Simulation summary

When In3AlAs4 (P3m1) ((0001)-plane biaxial strain: +0.75%) is calculated with HSE, the calculated bandgap is 0.79 eV.
We ran PET-OMAD-S (machine-learned potential) on PbSi5 (C2/m) (remark: without LO-TO splitting) and found that its ω_max(Γ) is 482 1/cm.
We ran HSE on Ga2TeSe (R-3m) ([11-20], [1-100] shear strain component = +3%) and found that its N(E) within ~0.2 eV of E_F is 0.385 states/eV per atom, its mean Fermi velocity ⟨v_F⟩ is 9.887 10⁵ m/s, its strain energy per atom is 1.496 meV atom⁻¹ and its shear stress τ is 0.633 GPa.
When SrCuRuGe2 (I-4m2) is calculated with HSE (remark: without LO-TO splitting), the ω_max(Γ) is 241 1/cm.